Simulation summary

GaAl3BAs5 (space group R3m), Zn substituting for Ga, 1 in 4 | PBEsol (remark: doubtful: the moment doesn't fit the electron count, so bands are partly filled on this k-mesh) | net spin magnetic moment per cell: 0.544 μB | highest spin moment of any atom: 0.038 μB
Fe3PtNi2 (space group P4/mmm), (110) surface, 3.6 Å film | LDA (remark: doubtful) | spin polarisation of the electronic states near the Fermi level: -62.55 %
Zr<sub>3</sub>Pd<sub>5</sub> intermetallic (space group P4/mmm), (110) face, d<sub>slab</sub> = 4.9 Å | r2SCAN | calculated VBM–CBM gap: 0.00 eV
MoPt<sub>3</sub>Ni<sub>3</sub> intermetallic (space group P6<sub>3</sub>/m), neutral nickel vacancy (V<sub>Ni</sub>), relative to the pure elements, supercell of 28 atoms | optPBE-vdW (remark: doubtful: it includes the strain energy of another functional's geometry) | formation energy: 1.05 eV
LaCo<sub>2</sub>Ga<sub>5</sub> intermetallic (space group Immm), (010) face, d<sub>slab</sub> = 10.2 Å | BEEF-vdW (remark: doubtful: it includes the strain energy of another functional's geometry) | surface energy γ: 1.20 J m⁻²
ordered Ba<sub>2.5</sub>Sr<sub>0.5</sub>Mg<sub>2</sub> (space group P4/mmm), yttrium-on-barium substitution (Y<sub>Ba</sub>) (4-fold site), 1/20 substitution | LDA (remark: doubtful: it includes the strain energy of another functional's geometry) | substitution energy: 0.32 eV
K<sub>2</sub>PbHfSe<sub>4</sub> (potassium lead hafnium selenide) (space group P2/m), neutral lead vacancy (V<sub>Pb</sub>), relative to the pure elements, supercell of 32 atoms | r2SCAN+rVV10 | formation energy: 2.88 eV
Ti<sub>2</sub>Pd<sub>2</sub>InSb (titanium palladium indium antimonide) (space group Fdd2), neutral palladium interstitial (Pd<sub>i</sub>), relative to the pure elements, supercell of 24 atoms | optB86b-vdW (remark: doubtful: it includes the strain energy of another functional's geometry) | formation energy: -0.14 eV
ScSbO<sub>3</sub> (space group R3m) | r2SCAN (remark: doubtful) | hole effective mass (harmonic mean over directions): 1.752 mₑ
Mg<sub>2</sub>RhIn intermetallic (space group Cmcm) | SCAN+rVV10 | density of electronic states g(E) within roughly 0.4 eV on either side of the Fermi level: 0.411 states/eV per atom
HfTaN<sub>2</sub> (hafnium tantalum nitride) (space group P-3m1), (10-10) face, d<sub>slab</sub> = 5.2 Å | HSE06 | calculated VBM–CBM gap: 0.00 eV
Tl<sub>4</sub>ZrSe<sub>4</sub> (thallium zirconium selenide) (space group C2/m) | vdW-DF (remark: doubtful) | electron effective mass m*: 0.60 mₑ
BaPd<sub>2</sub>InGe (barium palladium indium germanide) (space group P4/nmm), (100) face, d<sub>slab</sub> = 6.7 Å | LDA (remark: doubtful: it includes the strain energy of another functional's geometry) | surface energy γ: 1.00 J m⁻²
BaMg<sub>6</sub>Al<sub>2</sub> intermetallic (space group P4/mmm), cadmium-on-magnesium substitution (Cd<sub>Mg</sub>) (12-fold site), 1/48 substitution | r2SCAN | a-axis length: 4.823 angstrom | length of lattice vector c: 9.706 angstrom | mean dopant–neighbour distance over the 12 closest atoms: 3.190 angstrom | relative variation of the volume per atom: -0.302 %
Ti<sub>4</sub>NbVSi<sub>4</sub> (titanium niobium vanadium silicide) (space group P4/m) | PET-MAD-S 1.6 (machine-learned potential) | V/N: 14.9 Å³/atom
Pd<sub>5</sub>Ag intermetallic (space group P4/mmm) | PBEsol | V/N: 14.9 Å³/atom
zinc-blende HgSe (space group F-43m), Cu substituting for Hg, 1 in 16 | LDA (remark: doubtful: it includes the strain energy of another functional's geometry) | substitution energy: 0.34 eV
AuNbS<sub>3</sub> (gold niobium sulfide) (space group P2<sub>1</sub>/m), isolated sheet, 1 layer thick | HSE06+D3 | calculated VBM–CBM gap: 0.83 eV
ordered B<sub>2</sub>CSe<sub>0.5</sub>S<sub>0.5</sub> (space group I-4) | LAK | photon energy at which the absorption coefficient reaches 10 μm⁻¹: 4.439 eV | optical reflectance for 589 nm light: 22.64 % | RI at 589 nm: 2.816 | imaginary part of the refractive index at 589 nm: 0.002 | RI at 193 nm: 4.176 | imaginary part of the refractive index at 193 nm: 1.784
SrPtAl6 (space group P4/mmm), Cu substituting for Pt, 1 in 4 | SG4 | substitution energy: 2.22 eV
Co<sub>2</sub>AuCuSn<sub>4</sub> intermetallic (space group P-3m1), (10-10) face, d<sub>slab</sub> = 7.0 Å | HISS (remark: doubtful: it includes the strain energy of another functional's geometry) | surface energy γ: 1.07 J m⁻²
ordered GaSe<sub>0.5</sub>S<sub>0.5</sub>, iodine-on-selenium substitution (I<sub>Se</sub>) in a sheet, 1/8 substitution | HISS | calculated widest DOS gap near the Fermi level E<sub>F</sub>: 1.784 eV | calculated E<sub>gap</sub> (HOMO-LUMO): 0.968 eV | net spin magnetic moment per cell: 1 μB | highest spin moment of any atom: 0.130 μB
Mg<sub>3</sub>La<sub>3</sub>Pt<sub>2</sub>Pd intermetallic (space group P-62m), (10-10) face, d<sub>slab</sub> = 19.8 Å | LDA | WF: 2.96 eV
TiRhZn (space group P-3m1), (11-20) surface, 8.7 Å film | PBEsol | surface energy γ: 1.83 J m⁻²